With r2SCAN+rVV10, we obtain for MoO2Cl2 on OH/H-terminated Si(100)-(2×1), one of each per dimer, with the OH groups all on one side of the dimer row (0.85 intact molecules per nm²) (remark: at best metastable, as a reacted form is lower in r2SCAN+rVV10) an adsorption-induced deformation energy of the surface of 0.14 eV, an energy cost of distorting the adsorbate from its free geometry to its adsorbed geometry of 0.58 eV, an adsorbate-slab interaction energy, excluding deformation energies of -1.67 eV, a nonlocal vdW term of the adsorption energy of -0.37 eV, a change in zero-point energy upon adsorption of 0.02 eV and a highest harmonic wavenumber of the adsorbate of 981 cm-1. With r2SCAN+rVV10, we obtain for MoF6 adsorbed on an amorphous SiO2 surface with 2.1 –OTMS and 2.1 OH per nm² (0.69 intact molecules per nm²) (remark: distant slab atoms move, so it may depend on the cell's size; one small patch, and a learned potential made the glass; the surface is metastable, as it has a lower form; at best metastable, as a reacted form is lower in r2SCAN+rVV10) an adsorption-induced deformation energy of the surface of 0.40 eV, an energy cost of distorting the adsorbate from its free geometry to its adsorbed geometry of 0.96 eV, an adsorbate-slab interaction energy, excluding deformation energies of -2.01 eV and a nonlocal vdW term of the adsorption energy of -0.53 eV. Calculations on W(CO)6 on chlorinated monoclinic HfO2(-111) with 2.3 terminal and 6.9 bridging Cl per nm² (0.76 intact molecules per nm²) with r2SCAN+rVV10 yield an adsorption-induced deformation energy of the surface of 0.00 eV, an energy cost of distorting the adsorbate from its free geometry to its adsorbed geometry of 0.01 eV, an adsorbate-slab interaction energy, excluding deformation energies of -0.50 eV and a nonlocal vdW term of the adsorption energy of -0.37 eV. With r2SCAN+rVV10, we obtain for SiH2(NHtBu)2 adsorbed on amorphous Al2O3 with 7.2 OH per nm² (0.45 intact molecules per nm²) (remark: one small patch, and a learned potential made the glass; the surface is metastable, as it has a lower form) an adsorption-induced deformation energy of the surface of 0.16 eV, an energy cost of distorting the adsorbate from its free geometry to its adsorbed geometry of 0.24 eV, an adsorbate-slab interaction energy, excluding deformation energies of -1.66 eV and a nonlocal vdW term of the adsorption energy of -0.49 eV.